DFT results

Q: What does TASK on r2SCAN geometries give for wurtzite CdSe (P63mc) with Al on 1.39% of the Cd sites (2.4×10²⁰ cm⁻³) (periodic array of neutral dopants, at the undoped r2SCAN+rVV10 lattice, no spin-orbit coupling) (remark: not checked against measurements)?
A: The electron–dopant coupling strength (RMS matrix element × cell volume, Δk = 0.30 Å⁻¹, 0.56 eV from the CB edge) is 140 eV Å³.

Q: What does rev-vdW-DF2 give for the band of the O-H stretch of OH bonded to Ga and In (one mode per cell) at the reacting site before the step O-H* + SiH3(NiPr2) → O-SiH3* + HNiPr2 on amorphous InGaZnO₄ surface model (OH coverage = 6.9 nm⁻²) (cell area 1.2 nm²) (remark: such values missed their lab check in r2SCAN+rVV10; one small patch, and a learned potential made the glass)?
A: The band position (harmonic approximation) is 3644 cm^-1.